Simulation summary

- tetragonal HgCd4Ga2Se8 [I-4m2, #119], temperature: 300: r2SCAN+rVV10 lattice thermal conductivity along c at 300 K by the Boltzmann equation in r2SCAN 1.98 W/(m K)
- monoclinic Mg2In2Te5 [C2, #5], temperature: 300: r2SCAN+rVV10 lattice thermal conductivity along c at 300 K by the Boltzmann equation in r2SCAN 2.38 W/(m K)